We ran r2SCAN+rVV10 on the reaction O-H* + O-Ni(C5H5)* → (O)2Ni* + CpH (later ligand exchange; following O-H* + NiCp2 → O-Ni(C5H5)* + CpH; the grafted Ni is bonded to one O and one OH of the surface) on amorphous SiO2 with 4.1 OH groups per square nanometer (1.45 nm² surface cell) (remark: one patch of a glass that a learned potential made) and found that its Bader partial charge of the reacting oxygen atom at the transition state is -1.45 e, its Bader partial charge of the reacting hydrogen atom at the transition state is 0.40 e and its Bader partial charge of the reacting nickel atom at the transition state is 1.15 e.